DFT results

Crystal  Symmetry  System  Method  Remark  Enthalpy of formation [eV/atom]  observed
PbGeCTe  P3m1  sheet, 1 layer  rev-vdW-DF2  -  0.4  -
Hg3AsSe3SI  P6_3mc  sheet, number of layers: 1  PBE+D3(BJ)  -  -0.1  -
beta-gallia  C2/m  -  DFT (PBE)  -  -1.8  formation enthalpy -1080 kJ/mol (298 K)
KAlGeO4  P31c  -  DFT (PBE)  doubtful: it includes the strain energy of another functional's geometry  -2.2  -
Ni3Te4  C2/m  -  DFT-LDA  doubtful: it includes the strain energy of another functional's geometry  -0.2  -
SrLaPd4As4  C2/m  -  PET-OMat-S (machine-learned potential)  -  -0.8  -
La3TiAl2O9  P-3m1  -  DFT (PBE)  -  -3.2  -
clinocervantite (antimony(III,V) oxide)  -  -  DFT (r2SCAN)  -  -1.6  Sb2O4 (phase not stated): formation enthalpy -907.5 kJ/mol, or -1.568 eV/atom (298 K)